Simulation summary

We ran r2SCAN meta-GGA on LaSeO3Cl [P21/m, no. 11] and found that its formation energy from the elements is -2.19 eV/atom.
When InSn [P4/mmm] is calculated with TPSS, the formation energy from the elements is -0.02 eV/atom.
When Sr6Ir3Zn2Cd [Cm] is calculated with DFT-LDA, the formation energy from the elements is -0.19 eV/atom.
When Mg3AuGa3Ge2 (magnesium gold gallium germanide) [P-62m, no. 189] is calculated with DFT-LDA, the formation energy from the elements is -0.26 eV/atom.
When Sr3Bi2 [R-3] is calculated with mBEEF (remark: doubtful: it includes the strain energy of another functional's geometry), the formation energy from the elements is -0.98 eV/atom.
We ran PET-OMat-S (machine-learned potential) on the Pd-In compound Pd3In2 [I4/mmm, no. 139] and found that its formation energy from the elements is -0.48 eV/atom.
When WAlS4 [Cmmm] is calculated with DFT (PBEsol), the formation energy from the elements is -0.61 eV/atom.
When BeZnGe2Sb4 [I-4, no. 82] is calculated with SevenNet-l3i5 (machine-learned potential), the formation energy from the elements is 0.04 eV/atom.
We ran DFT (PBEsol) on In4NPAs2 [P-42m, no. 111] and found that its formation energy from the elements is -0.03 eV/atom.
When the Y-Zr-Cu-Ga compound YZrCu2Ga2 [P-6m2, no. 187] is calculated with r²SCAN+D3(BJ)+SOC, the formation energy from the elements is -0.55 eV/atom.
We ran r2SCAN meta-GGA on In4N3P [Cm, no. 8] and found that its formation energy from the elements is -0.04 eV/atom.
When Eu10MgCd [I4/mmm] is calculated with MACE-MPA-0 (machine-learned potential), the formation energy from the elements is -0.08 eV/atom.
We ran optB88-vdW on the Ti-Mo compound Ti2Mo [I4/mmm, no. 139] (remark: doubtful: it includes the strain energy of another functional's geometry) and found that its formation energy from the elements is -0.07 eV/atom.
When CaCo2Si2N [I4/mmm] is calculated with MS-PBEl, the formation energy from the elements is -0.64 eV/atom.
We ran r2SCAN meta-GGA on Li2Te [P4/nmm] and found that its formation energy from the elements is -1.15 eV/atom. In experiments on Li2Te (Fm-3m), the formation enthalpy is -85 kcal/mol (298 K).
When the Ta-Ni-Pt compound Ta6Ni3Pt [Amm2, no. 38] is calculated with r2SCAN meta-GGA, the formation energy from the elements is -0.25 eV/atom.